Relaxed structures from a DFT study of these cases:
- a 2-atom Sn cluster on α-cristobalite SiO2(101) with 2.4 OSiMe3 and 2.4 OH per nm²
- a single Sn adatom on α-cristobalite SiO2(101) with 2.4 OSiMe3 and 2.4 OH per nm²
- a 3-atom Sn cluster on α-cristobalite SiO2(101) with 2.4 OSiMe3 and 2.4 OH per nm²
- a 4-atom Sn cluster on α-cristobalite SiO2(101) with 2.4 OSiMe3 and 2.4 OH per nm²
- a 5-atom Sn cluster on α-cristobalite SiO2(101) with 2.4 OSiMe3 and 2.4 OH per nm²
- a 6-atom Sn cluster on α-cristobalite SiO2(101) with 2.4 OSiMe3 and 2.4 OH per nm²

They can include metastable forms and reference structures, such as a clean host or a free molecule. Learned potentials proposed many of the starting structures, and made any amorphous part.

A slab (C12H48O64Si36Sn4), relaxed in PBEsol with the first 40 atoms held:
164
Lattice="12.8567 0 0 -2.0524 12.6918 0 0 0 30.6" pbc="T T F"
H 7.08 2.814 2
H 3.353 5.987 2
H -0.375 9.16 2
H 8.755 12.333 2
H 1.73 0.184 2.474
H 10.859 3.357 2.474
H 7.132 6.53 2.474
H 3.405 9.703 2.474
O 5.86 1.102 3.332
O 2.133 4.275 3.332
O 11.262 7.448 3.332
O 7.535 10.621 3.332
Si 6.589 2.542 3.355
Si 2.862 5.715 3.355
Si -0.866 8.888 3.355
Si 8.264 12.061 3.355
Si 2.254 0.294 3.843
O 9.266 0.518 3.774
Si 11.383 3.467 3.843
O 5.539 3.691 3.774
Si 7.656 6.64 3.843
O 1.812 6.864 3.774
Si 3.929 9.813 3.843
O 10.942 10.037 3.774
O 0 2.816 3.898
O 9.129 5.989 3.898
O 5.402 9.162 3.898
O 1.675 12.335 3.898
Si 5.232 0.017 4.345
O 2.383 1.84 4.29
Si 1.505 3.19 4.345
O 11.512 5.013 4.29
Si 10.634 6.363 4.345
O 7.785 8.186 4.29
Si 6.907 9.536 4.345
O 4.058 11.358 4.29
O 7.806 2.577 4.414
O 4.078 5.75 4.414
O 0.351 8.923 4.414
O 9.48 12.096 4.414
Si 9.107 1.723 4.846
O 10.417 2.672 4.882
Si 5.379 4.891 4.858
O 6.687 5.847 4.882
Si 1.65 8.066 4.852
O 2.963 9.016 4.883
Si 10.781 11.234 4.867
O -0.767 12.191 4.882
O 10.683 6.994 5.846
O 5.277 0.622 5.853
O 1.55 3.795 5.858
O 6.913 10.149 5.858
O 8.88 1.133 6.333
O 1.413 7.484 6.345
O 5.177 4.297 6.352
O 10.591 10.643 6.368
O 9.664 5.035 7.241
O 0.581 1.836 7.317
O 5.914 8.208 7.313
O 2.197 11.37 7.301
Si 4.888 0.169 7.361
Si 1.183 3.339 7.373
Si 10.292 6.527 7.35
Si 6.537 9.703 7.375
O 11.141 0.603 7.614
O 3.65 6.918 7.633
O 7.403 3.776 7.713
Si 9.635 1.167 7.764
Si 5.884 4.322 7.814
Si 2.147 7.497 7.789
O -0.075 10.107 7.784
Si -1.597 10.659 7.853
O 3.769 1.174 7.963
O 0.053 4.326 7.994
O 9.172 7.516 7.979
O 5.435 10.695 8.043
O 6.189 0.249 8.322
Si 12.581 0.879 8.316
O 2.479 3.425 8.342
Si 8.891 4.065 8.291
O 11.589 6.569 8.319
Si 5.097 7.214 8.305
O 7.848 9.767 8.319
O 9.703 2.665 8.391
O 5.923 5.824 8.437
O 2.225 8.991 8.43
Si 1.418 10.399 8.35
O -1.552 12.159 8.477
O 8.814 0.212 8.769
O 5.064 3.354 8.815
O 1.328 6.542 8.802
O 10.411 9.702 8.847
Si 3.689 2.496 8.904
Si -0.04 5.675 8.895
Si 9.036 8.841 8.918
Si 5.376 12.073 8.909
O 12.443 1.502 9.813
O 8.897 4.677 9.8
O 4.969 7.8 9.818
H 12.083 2.403 9.888
H 4.471 8.629 9.934
O 1.436 10.995 9.867
H 8.406 5.502 9.953
H 0.996 11.847 10.036
O 3.447 2.026 10.427
O -0.262 5.264 10.442
O 8.717 8.39 10.426
O 5.19 11.787 10.489
H 7.976 2.259 10.725
H 0.028 8.327 10.72
H 11.134 8.04 10.873
H 6.251 1.939 11.04
H 3.602 5.091 11.1
H 10.105 0.221 11.276
C 7.267 1.825 11.449
C -0.757 7.924 11.384
H 6.882 6.071 11.545
H 6.34 9.965 11.465
H 0.852 3.451 11.617
H 5.113 4.303 11.626
Si 7.686 0.045 11.807
Si 3.228 2.751 11.926
C 4.043 4.429 11.862
Si -0.338 6.174 11.854
Si 8.072 8.207 11.955
H 5.622 8.447 12.045
H 1.001 1.737 12.074
H 8.558 5.732 12.101
H 2.094 6.684 12.092
C 7.461 12.594 12.149
C 7.692 6.4 12.221
C 6.472 9.134 12.174
C 1.398 2.748 12.266
H -0.772 8.564 12.284
H 7.338 2.431 12.368
H 10.321 5.165 12.428
H 7.765 11.573 12.419
C 1.307 6.244 12.728
H 3.971 4.942 12.834
C 11.284 5.303 12.941
H 9.781 0.564 12.99
Sn 2.302 9.685 12.98
H 9.653 9.854 12.953
H 3.561 12.139 13.024
H 5.158 1.701 13.119
H 1.659 5.265 13.078
H 3.699 0.668 13.191
C 4.065 1.713 13.225
H 11.669 4.302 13.195
C 9.31 8.835 13.204
H 6.436 9.542 13.198
C 4.642 12.062 13.242
H 1.186 2.998 13.317
H 7.319 6.266 13.251
H 10.198 8.191 13.286
H 4.908 11.006 13.414
H 1.187 6.889 13.621
Sn -0.032 11.155 13.733
H 11.112 5.847 13.884
H 3.825 2.108 14.226
H 8.832 8.879 14.196
H 4.822 12.615 14.177
Sn 1.504 9.591 15.716
Sn -0.877 10.879 16.405

A slab (C12H48O64Si36Sn4), relaxed in rev-vdW-DF2 with the first 40 atoms held:
164
Lattice="12.8567 0 0 -2.0524 12.6918 0 0 0 30.6" pbc="T T F"
H 7.08 2.814 2
H 3.353 5.987 2
H -0.375 9.16 2
H 8.755 12.333 2
H 1.73 0.184 2.474
H 10.859 3.357 2.474
H 7.132 6.53 2.474
H 3.405 9.703 2.474
O 5.86 1.102 3.332
O 2.133 4.275 3.332
O 11.262 7.448 3.332
O 7.535 10.621 3.332
Si 6.589 2.542 3.355
Si 2.862 5.715 3.355
Si -0.866 8.888 3.355
Si 8.264 12.061 3.355
Si 2.254 0.294 3.843
O 9.266 0.518 3.774
Si 11.383 3.467 3.843
O 5.539 3.691 3.774
Si 7.656 6.64 3.843
O 1.812 6.864 3.774
Si 3.929 9.813 3.843
O 10.942 10.037 3.774
O 0 2.816 3.898
O 9.129 5.989 3.898
O 5.402 9.162 3.898
O 1.675 12.335 3.898
Si 5.232 0.017 4.345
O 2.383 1.84 4.29
Si 1.505 3.19 4.345
O 11.512 5.013 4.29
Si 10.634 6.363 4.345
O 7.785 8.186 4.29
Si 6.907 9.536 4.345
O 4.058 11.358 4.29
O 7.806 2.577 4.414
O 4.078 5.75 4.414
O 0.351 8.923 4.414
O 9.48 12.096 4.414
Si 9.105 1.721 4.85
O 10.419 2.672 4.892
Si 5.378 4.888 4.863
O 6.689 5.847 4.892
Si 1.648 8.063 4.86
O 2.964 9.015 4.893
Si 10.779 11.23 4.874
O -0.766 12.19 4.892
O 5.275 0.641 5.849
O 10.687 7.012 5.842
O 1.56 3.805 5.857
O 6.902 10.156 5.862
O 8.872 1.114 6.331
O 5.173 4.276 6.354
O 1.411 7.462 6.35
O 10.575 10.624 6.372
O 9.624 5.053 7.202
Si 4.848 0.183 7.348
O 0.547 1.847 7.3
Si 10.257 6.547 7.339
O 5.866 8.22 7.311
O 2.155 11.379 7.259
Si 1.156 3.353 7.365
Si 6.493 9.719 7.378
O 11.131 0.551 7.627
O 7.399 3.726 7.732
O 3.632 6.869 7.681
Si 9.632 1.151 7.761
Si 5.883 4.299 7.817
Si 2.134 7.482 7.804
O -0.096 10.054 7.793
O 3.714 1.191 7.931
O 0.014 4.354 7.947
O 9.127 7.547 7.942
Si -1.611 10.639 7.86
O 5.385 10.719 8.034
O 6.131 0.268 8.338
Si 12.58 0.864 8.307
Si 8.9 4.055 8.268
O 11.534 6.58 8.342
Si 5.096 7.194 8.316
Si 1.408 10.391 8.322
O 9.742 2.667 8.356
O 2.432 3.44 8.368
O 5.954 5.815 8.418
O 2.242 8.994 8.411
O 7.79 9.786 8.35
O -1.521 12.155 8.457
O 8.774 0.232 8.771
O 5.035 3.352 8.818
O 1.279 6.562 8.826
Si 3.651 2.497 8.902
Si -0.085 5.676 8.893
Si 8.987 8.848 8.922
O 10.366 9.716 8.867
Si 5.33 12.095 8.914
O 12.443 1.489 9.809
O 8.934 4.69 9.773
O 5 7.769 9.84
O 1.437 11.023 9.83
H 12.038 2.369 9.898
H 8.394 5.482 9.938
H 4.455 8.559 10
H 0.947 11.846 10.009
O 3.421 2.012 10.428
O -0.302 5.215 10.429
O 8.669 8.352 10.421
O 5.158 11.834 10.504
H 8.036 2.313 10.63
H -0.12 8.248 10.715
H 10.99 7.946 10.825
H 6.309 2.024 10.945
H 3.284 5.14 10.889
H 10.135 0.269 11.16
H 4.887 4.506 11.337
H 6.689 6.087 11.301
H 6.256 9.903 11.299
C 7.321 1.912 11.362
C -0.919 7.848 11.364
H 0.743 3.332 11.591
C 3.834 4.565 11.653
Si 7.722 0.131 11.778
Si 3.167 2.829 11.882
Si -0.503 6.094 11.852
Si 7.945 8.143 11.918
H 1.013 1.662 12.13
H 8.238 5.634 12.091
C 7.413 6.356 12.088
C 6.43 9.216 12.135
C 7.516 12.664 12.055
H 10.162 4.984 12.198
H 5.535 8.584 12.239
H 7.395 2.548 12.261
C 1.343 2.704 12.263
H 1.893 6.643 12.261
H -0.967 8.494 12.253
H 7.824 11.646 12.33
H 3.8 5.134 12.593
Sn 2.234 9.779 12.702
C 11.054 5.16 12.815
H 9.873 0.644 12.875
C 1.074 6.199 12.851
H 5.201 2.074 13.138
H 11.456 4.176 13.103
H 6.884 6.247 13.05
H 9.586 9.619 13.067
H 6.531 9.813 13.053
H 3.627 12.316 13.083
H 1.419 5.238 13.247
H 3.856 0.916 13.324
C 4.113 1.985 13.253
H 1.131 2.995 13.303
H 10.011 7.913 13.346
C 9.173 8.614 13.252
Sn -0.156 11.297 13.292
C 4.709 12.243 13.276
H 4.954 11.202 13.53
H 10.757 5.683 13.737
H 0.882 6.864 13.712
H 6.971 0.172 14.162
H 3.837 2.447 14.215
H 8.648 8.645 14.221
Sn 1.333 9.816 15.436
Sn -1.106 11.139 15.977

A slab (C12H48O64Si36Sn5), relaxed in r2SCAN+rVV10 with the first 40 atoms held:
165
Lattice="12.8567 0 0 -2.0524 12.6918 0 0 0 30.6" pbc="T T F"
H 7.08 2.814 2
H 3.353 5.987 2
H -0.375 9.16 2
H 8.755 12.333 2
H 1.73 0.184 2.474
H 10.859 3.357 2.474
H 7.132 6.53 2.474
H 3.405 9.703 2.474
O 5.86 1.102 3.332
O 2.133 4.275 3.332
O 11.262 7.448 3.332
O 7.535 10.621 3.332
Si 6.589 2.542 3.355
Si 2.862 5.715 3.355
Si -0.866 8.888 3.355
Si 8.264 12.061 3.355
Si 2.254 0.294 3.843
O 9.266 0.518 3.774
Si 11.383 3.467 3.843
O 5.539 3.691 3.774
Si 7.656 6.64 3.843
O 1.812 6.864 3.774
Si 3.929 9.813 3.843
O 10.942 10.037 3.774
O 0 2.816 3.898
O 9.129 5.989 3.898
O 5.402 9.162 3.898
O 1.675 12.335 3.898
Si 5.232 0.017 4.345
O 2.383 1.84 4.29
Si 1.505 3.19 4.345
O 11.512 5.013 4.29
Si 10.634 6.363 4.345
O 7.785 8.186 4.29
Si 6.907 9.536 4.345
O 4.058 11.358 4.29
O 7.806 2.577 4.414
O 4.078 5.75 4.414
O 0.351 8.923 4.414
O 9.48 12.096 4.414
Si 9.103 1.722 4.835
Si 5.377 4.892 4.846
Si 1.649 8.069 4.841
O 10.411 2.671 4.867
O 6.682 5.846 4.867
O 2.957 9.016 4.866
Si 10.778 11.235 4.855
O -0.774 12.191 4.866
O 5.277 0.635 5.836
O 10.676 7.004 5.827
O 6.936 10.156 5.844
O 1.522 3.799 5.851
O 8.881 1.12 6.31
O 5.184 4.297 6.334
O 1.433 7.485 6.326
O 10.588 10.641 6.347
O 9.625 5.068 7.221
Si 4.843 0.195 7.325
O 0.501 1.889 7.323
Si 10.255 6.555 7.318
O 5.878 8.232 7.259
Si 6.511 9.717 7.34
O 2.126 11.414 7.255
Si 1.131 3.376 7.363
O 11.104 0.575 7.639
Si 9.607 1.159 7.747
O 7.387 3.773 7.725
O 3.639 6.936 7.672
Si 5.876 4.331 7.795
Si 2.142 7.527 7.774
O -0.106 10.099 7.787
Si -1.617 10.667 7.83
O 3.741 1.229 7.888
O 9.14 7.565 7.902
O 5.403 10.729 7.943
O 0.028 4.385 7.985
O 6.125 0.249 8.303
Si 12.551 0.879 8.299
O 9.698 2.67 8.323
O 2.428 3.447 8.322
Si 8.887 4.065 8.257
O 11.544 6.609 8.283
Si 5.109 7.231 8.272
O 7.779 9.764 8.334
Si 1.392 10.423 8.31
O 5.926 5.842 8.382
O 2.216 9.032 8.372
O -1.551 12.178 8.413
O 8.739 0.242 8.74
Si 3.653 2.527 8.847
O 5.016 3.394 8.781
O 1.287 6.598 8.768
O 10.351 9.743 8.811
Si 5.323 12.072 8.846
Si -0.08 5.742 8.865
Si 9.001 8.855 8.876
O 12.425 1.473 9.805
O 8.925 4.663 9.763
O 5.055 7.835 9.778
O 1.422 11.046 9.809
H 12.061 2.357 9.914
H 8.434 5.468 9.949
H 4.658 8.702 9.908
H 1.043 11.919 9.95
O 3.414 2.022 10.353
O -0.31 5.4 10.418
O 8.72 8.347 10.367
O 5.132 11.705 10.399
H -0.017 8.487 10.479
H 7.641 2.147 10.624
H 11.14 8.176 10.835
H 5.948 1.757 10.934
H 3.869 5.017 11.14
C -0.709 8.114 11.24
H 9.862 0.364 11.31
H 6.801 6.059 11.281
H 6.41 9.904 11.328
C 6.955 1.704 11.351
H 0.965 3.684 11.37
H 2.221 6.806 11.593
H 5.252 4.065 11.682
Si -0.213 6.399 11.758
Si 5.411 12.649 11.751
H 0.873 2.017 11.934
Si 3.203 2.723 11.851
C 4.204 4.293 11.887
Si 8.052 8.11 11.864
H 8.357 5.609 12.024
C 7.539 6.329 12.043
C 1.38 2.973 12.085
H -0.644 8.805 12.086
C 6.547 9.171 12.123
H 6.988 2.334 12.245
H 5.645 8.558 12.167
C 7.23 12.685 12.16
C 1.533 6.514 12.39
H 7.635 11.716 12.45
H 10.506 5.551 12.678
H 1.894 5.587 12.832
H 3.357 11.785 12.797
H 3.417 0.524 12.942
H 4.152 4.781 12.863
H 9.443 0.682 12.995
C 11.538 5.61 13.028
H 7.035 6.218 13.008
H 9.652 9.605 12.998
C 3.808 1.527 13.137
H 1.153 3.321 13.095
H 10.198 7.931 13.141
C 9.319 8.573 13.146
H 6.635 9.713 13.067
C 4.399 11.882 13.108
H 4.894 1.465 13.178
H 11.878 4.589 13.222
H 1.577 7.291 13.16
H 4.767 10.883 13.345
H 11.549 6.151 13.977
H 4.424 12.476 14.025
H 3.448 1.828 14.125
H 8.863 8.512 14.139
Sn 12.524 0.155 14.201
Sn -0.363 10.92 14.414
Sn 9.218 11.242 16.125
Sn 0.964 1.258 16.43
Sn -1.019 11.232 17.127

A slab (C12H48O64Si36Sn5), relaxed in r2SCAN+rVV10 with the first 40 atoms held:
165
Lattice="12.8567 0 0 -2.0524 12.6918 0 0 0 30.6" pbc="T T F"
H 7.08 2.814 2
H 3.353 5.987 2
H -0.375 9.16 2
H 8.755 12.333 2
H 1.73 0.184 2.474
H 10.859 3.357 2.474
H 7.132 6.53 2.474
H 3.405 9.703 2.474
O 5.86 1.102 3.332
O 2.133 4.275 3.332
O 11.262 7.448 3.332
O 7.535 10.621 3.332
Si 6.589 2.542 3.355
Si 2.862 5.715 3.355
Si -0.866 8.888 3.355
Si 8.264 12.061 3.355
Si 2.254 0.294 3.843
O 9.266 0.518 3.774
Si 11.383 3.467 3.843
O 5.539 3.691 3.774
Si 7.656 6.64 3.843
O 1.812 6.864 3.774
Si 3.929 9.813 3.843
O 10.942 10.037 3.774
O 0 2.816 3.898
O 9.129 5.989 3.898
O 5.402 9.162 3.898
O 1.675 12.335 3.898
Si 5.232 0.017 4.345
O 2.383 1.84 4.29
Si 1.505 3.19 4.345
O 11.512 5.013 4.29
Si 10.634 6.363 4.345
O 7.785 8.186 4.29
Si 6.907 9.536 4.345
O 4.058 11.358 4.29
O 7.806 2.577 4.414
O 4.078 5.75 4.414
O 0.351 8.923 4.414
O 9.48 12.096 4.414
Si 9.103 1.721 4.835
Si 5.377 4.891 4.848
Si 1.649 8.068 4.841
O 10.41 2.671 4.867
O 6.681 5.845 4.867
O 2.957 9.016 4.866
Si 10.778 11.235 4.854
O -0.774 12.191 4.867
O 5.284 0.638 5.834
O 1.524 3.805 5.848
O 10.673 7.001 5.83
O 6.934 10.154 5.845
O 8.879 1.118 6.309
O 5.186 4.295 6.337
O 1.434 7.486 6.327
O 10.589 10.64 6.345
O 9.616 5.074 7.229
O 2.137 11.413 7.247
Si 4.852 0.195 7.324
O 0.496 1.893 7.303
Si 10.255 6.557 7.324
O 5.89 8.231 7.273
Si 6.519 9.719 7.345
Si 1.129 3.378 7.357
O 11.105 0.57 7.633
Si 9.609 1.157 7.744
O 7.381 3.765 7.737
O 3.642 6.94 7.67
Si 5.87 4.325 7.802
Si 2.145 7.529 7.775
O -0.098 10.103 7.774
Si -1.608 10.672 7.824
O 3.743 1.224 7.883
O 9.146 7.57 7.913
O 0.028 4.386 7.981
O 5.408 10.726 7.952
O 6.129 0.247 8.307
Si 12.554 0.882 8.286
O 9.705 2.67 8.315
O 2.425 3.441 8.319
Si 8.885 4.059 8.259
O 11.546 6.609 8.288
Si 5.112 7.228 8.278
O 7.791 9.773 8.333
Si 1.398 10.426 8.302
O 5.924 5.836 8.389
O 2.22 9.034 8.372
O -1.54 12.185 8.399
O 8.743 0.243 8.741
Si 3.643 2.518 8.848
O 5.005 3.389 8.789
O 1.291 6.599 8.768
O 10.366 9.749 8.81
Si -0.075 5.741 8.865
Si 9.013 8.867 8.88
Si 5.328 12.072 8.853
O 12.434 1.481 9.789
O 8.93 4.648 9.769
O 5.053 7.826 9.786
O 1.424 11.057 9.797
H 12.053 2.357 9.903
H 4.654 8.692 9.92
H 1.065 11.941 9.926
H 8.419 5.439 9.965
O 3.384 1.998 10.346
O -0.3 5.397 10.418
O 8.738 8.377 10.378
O 5.143 11.711 10.408
H 0.023 8.497 10.547
H 7.633 2.184 10.655
H 5.947 1.724 10.915
H 11.171 8.188 10.862
H 3.842 4.947 11.203
H 6.797 6.08 11.206
H 9.88 0.43 11.282
C -0.686 8.111 11.285
H 6.372 9.879 11.296
C 6.945 1.704 11.357
H 0.898 3.594 11.415
H 2.227 6.768 11.658
H 5.212 3.989 11.772
Si -0.213 6.379 11.769
Si 5.445 12.66 11.753
Si 3.154 2.646 11.864
C 4.157 4.214 11.95
Si 8.046 8.121 11.86
H 0.817 1.938 12.015
H 8.334 5.617 11.991
C 7.516 6.339 11.99
C 9.323 0.014 12.125
C 1.334 2.893 12.128
H -0.636 8.777 12.15
C 6.54 9.182 12.117
H 5.645 8.566 12.217
H 6.928 2.32 12.262
C 1.523 6.455 12.433
H 7.691 11.726 12.355
H 10.48 5.536 12.61
H 1.866 5.507 12.844
H 3.333 0.414 12.908
H 4.077 4.687 12.932
H 6.986 6.222 12.941
H 3.423 11.783 12.858
H 9.501 0.664 12.988
C 11.5 5.577 12.998
H 6.653 9.764 13.033
H 4.827 1.326 13.147
C 3.742 1.405 13.117
H 1.14 3.266 13.138
H 9.638 9.58 13.055
C 4.469 11.904 13.143
H 11.822 4.548 13.177
H 1.564 7.201 13.233
H 10.158 7.897 13.179
C 9.288 8.551 13.176
H 4.857 10.918 13.402
H 11.479 6.093 13.96
H 4.508 12.527 14.04
H 3.397 1.699 14.112
H 8.806 8.476 14.155
Sn 8.549 3.629 14.761
Sn 5.584 5.653 15.679
Sn 6.102 2.912 15.938
Sn 8.239 5.732 16.589
Sn 7.361 3.707 18.319

A slab (C12H48O64Si36Sn5), relaxed in r2SCAN+rVV10 with the first 40 atoms held:
165
Lattice="12.8567 0 0 -2.0524 12.6918 0 0 0 30.6" pbc="T T F"
H 7.08 2.814 2
H 3.353 5.987 2
H -0.375 9.16 2
H 8.755 12.333 2
H 1.73 0.184 2.474
H 10.859 3.357 2.474
H 7.132 6.53 2.474
H 3.405 9.703 2.474
O 5.86 1.102 3.332
O 2.133 4.275 3.332
O 11.262 7.448 3.332
O 7.535 10.621 3.332
Si 6.589 2.542 3.355
Si 2.862 5.715 3.355
Si -0.866 8.888 3.355
Si 8.264 12.061 3.355
Si 2.254 0.294 3.843
O 9.266 0.518 3.774
Si 11.383 3.467 3.843
O 5.539 3.691 3.774
Si 7.656 6.64 3.843
O 1.812 6.864 3.774
Si 3.929 9.813 3.843
O 10.942 10.037 3.774
O 0 2.816 3.898
O 9.129 5.989 3.898
O 5.402 9.162 3.898
O 1.675 12.335 3.898
Si 5.232 0.017 4.345
O 2.383 1.84 4.29
Si 1.505 3.19 4.345
O 11.512 5.013 4.29
Si 10.634 6.363 4.345
O 7.785 8.186 4.29
Si 6.907 9.536 4.345
O 4.058 11.358 4.29
O 7.806 2.577 4.414
O 4.078 5.75 4.414
O 0.351 8.923 4.414
O 9.48 12.096 4.414
Si 9.104 1.722 4.835
Si 5.377 4.892 4.846
Si 1.648 8.068 4.842
O 10.41 2.671 4.867
O 6.681 5.846 4.867
O 2.957 9.015 4.866
Si 10.778 11.234 4.856
O -0.774 12.19 4.866
O 5.277 0.635 5.836
O 1.528 3.801 5.85
O 10.676 7.005 5.827
O 6.928 10.157 5.844
O 8.883 1.121 6.31
O 5.187 4.295 6.334
O 1.431 7.484 6.328
O 10.589 10.638 6.347
O 9.633 5.067 7.219
Si 4.853 0.189 7.327
O 0.515 1.884 7.314
Si 10.263 6.554 7.321
O 5.884 8.231 7.264
Si 6.516 9.717 7.344
O 2.14 11.407 7.257
Si 1.14 3.373 7.36
O 11.114 0.578 7.63
Si 9.616 1.16 7.743
O 7.392 3.776 7.725
O 3.64 6.933 7.664
Si 5.879 4.327 7.794
Si 2.143 7.523 7.775
O -0.1 10.096 7.779
Si -1.612 10.663 7.829
O 3.744 1.214 7.897
O 9.148 7.559 7.914
O 0.037 4.379 7.982
O 5.41 10.723 7.964
O 6.138 0.249 8.299
Si 12.562 0.878 8.292
O 9.706 2.67 8.322
O 2.439 3.441 8.319
Si 8.894 4.064 8.254
O 11.555 6.606 8.284
Si 5.108 7.228 8.271
O 7.793 9.766 8.324
Si 1.397 10.418 8.308
O 5.924 5.838 8.384
O 2.219 9.026 8.375
O -1.544 12.175 8.409
O 8.755 0.238 8.737
Si 3.659 2.518 8.847
O 5.024 3.381 8.778
O 1.294 6.592 8.772
O 10.362 9.736 8.812
Si -0.072 5.734 8.865
Si 9.007 8.855 8.879
Si 5.334 12.077 8.854
O 12.441 1.473 9.796
O 8.936 4.667 9.759
O 5.046 7.828 9.777
O 1.42 11.043 9.806
H 12.054 2.346 9.912
H 4.648 8.694 9.907
H 1.063 11.927 9.937
H 8.424 5.458 9.95
O 3.414 2.022 10.358
O -0.308 5.381 10.415
O 8.713 8.36 10.372
O 5.145 11.737 10.412
H 7.734 2.178 10.614
H -0.01 8.482 10.594
H 11.129 8.161 10.85
H 6.031 1.818 10.909
H 3.754 5.054 11.006
H 6.746 6.074 11.181
H 9.915 0.343 11.3
C 7.033 1.752 11.337
C -0.741 8.081 11.303
H 6.368 9.903 11.288
H 0.892 3.595 11.424
H 5.18 4.177 11.564
H 2.165 6.758 11.726
Si 3.198 2.767 11.833
C 4.128 4.379 11.78
Si -0.271 6.346 11.779
Si 8.001 8.104 11.847
Si 5.457 12.689 11.753
H 0.909 1.928 11.996
H 8.26 5.598 11.996
C 7.452 6.329 11.978
C 1.371 2.91 12.125
C 6.508 9.187 12.097
H 7.068 2.39 12.224
H 5.602 8.585 12.169
H -0.723 8.733 12.182
C 7.278 12.681 12.154
H 7.662 11.703 12.441
H 10.418 5.439 12.544
C 1.447 6.439 12.485
H 4.077 4.91 12.732
H 3.383 11.887 12.805
H 1.792 5.499 12.912
H 6.901 6.218 12.917
H 9.522 0.675 12.985
C 11.421 5.511 12.966
H 6.614 9.75 13.026
H 3.495 0.665 13.098
H 4.989 1.608 13.132
H 1.159 3.249 13.142
H 9.595 9.539 13.072
C 4.426 11.962 13.118
C 3.904 1.677 13.163
H 11.772 4.494 13.159
H 10.111 7.857 13.164
C 9.24 8.509 13.171
H 1.459 7.193 13.278
H 4.765 10.955 13.364
H 11.354 6.027 13.927
H 4.461 12.562 14.03
H 3.621 2.094 14.136
H 8.762 8.424 14.151
Sn -1.856 12.332 14.491
Sn 0.878 10.222 14.788
Sn 2.563 0.009 16.063
Sn -0.133 8.008 16.215
Sn 11.107 10.256 16.33
